DFT results

r²SCAN+rVV10 run on β-Si3N4(0001) (NH2: 6.0 nm⁻², NH: 6.0 nm⁻²), band of the symmetric N-H stretch of hydrogen-bonded NH2 bonded to Si (one mode per cell) at the reacting site after the step N-H* + Ru(EtCp)(dmpd) → N-Ru(EtCp)* + Hdmpd (dmpd = 2,4-dimethylpentadienyl), 1.5 nm² supercell (remark: such values missed their lab check in r2SCAN+rVV10; the product may have lower forms) finished: harmonic wavenumber = 3421 cm⁻¹, ν̃_harm with H replaced by ²H = 2477 cm⁻¹
HSE06 run on InGaZnO4 in P2/m, vacancy–N defect pair (v_Zn–N_O), ordered cations, at the O site with nearest neighbours 2 Ga + 2 Zn (d_avg = 1.99 Å), spin moment 2 μB in the +1 charge state and 1 μB in the 0 charge state (remark: one charge is never the lowest (negative U); such energies were too low in their lab check) finished: vertical optical transition energy for electron ionization at q = 0 = 2.05 eV, E_em for hole capture at q = 0 (vertical, if radiative) = 0.97 eV
ωB97M-V//ωB97X-D3(BJ) run on gas-phase ion-pair formation e⁻ + Mg(OH)(dmap) → Mg(OH)⁻ + dmap⁺ (rearranged) + e⁻, dmap: 1-dimethylamino-2-propoxo (remark: not checked against measurements) finished: 0 K thermochemical threshold energy = 8.02 eV
rev-vdW-DF2 run on clean (110) facet of NiAl, ordered monolayer of the carboxylic acid C12H24O2 (R-COOH → RCOO* + ½ H2, R = undecyl), surface density 3.46 molecules per nm², 2 in each cell (remark: this kind of calculation missed its lab check; such changes were mostly too negative) finished: ΔΦ = -1.57 eV